Simulation summary

Compound & Symmetry & System & Theory & Result \\
\hline
PtHoSi & Pnma, No. 62 & - & r2SCAN & bulk resistivity at room temperature 32.1 μΩ·cm \\
Nb2NiO6 & Pbcn, No. 60 & (111)-oriented surface & r2SCAN+U & specific surface energy 1.17 J/m² \\
Mn3CrP4O16 & P1, No. 1 & - & r2SCAN+U & calculated band gap 1.36 eV \\
Tb2SeS & R-3m & - & r2SCAN & K0 92 GPa \\